{"compound": "α-cristobalite SiO2(101) with a single-silanol density of 4.9 × 10^14 cm⁻²", "system": "etch step (*O)2SiF2 + HF(g) + H2O(g) → (*O)SiF3 + *OH + H2O(g) (HF breaking the Si-O back bond, with H2O as the proton's relay; once the site has reacted with 1 HF), 1.63 nm² surface cell", "method": "HSE06-D3(BJ)//r²SCAN+rVV10", "remark": "not checked against measurements", "ΔEco-ads of the two molecules prior to reaction (negative means binding) [eV]": -1.23, "reaction energy from the separated reactants to the separated products [eV]": -0.27, "minimum ΔE_rxn over the sites sampled (separated reactants → separated products) [eV]": -0.39, "energy change from the separated reactants to the products as adsorbed, desorption not included [eV]": -0.89, "energy change on desorption of the gaseous product [eV]": 0.62}